DFT results

HSE06 ΔSCF on r2SCAN geometries predicts that a Zn atom (with a share of the trapped electrons; neighbours O at 1.91, 2.00 and 2.12 Å; nearest metal In at 2.63 Å; 4.03 Å from the defect) at interstitial H (charge -1; as a hydroxyl; nearest metals Zn at 2.4 Å, In at 2.7 Å, Ga at 3.0 Å, Zn at 3.4 Å and Zn at 4.0 Å) in low-density amorphous structure of InGaZnO<sub>4</sub> at 4.75 grams per cubic centimetre (remark: not checked against measurements; a learned potential made the glass; metals trap two of the electrons, and in HSE06 such forms are almost never as stable as charge +1; includes a lasting rearrangement of the glass; without the cell's charged background, about 0.2 eV higher per unit of positive charge) has a zinc 2p core-level binding energy minus its mean value in the film without defects of -0.14 eV.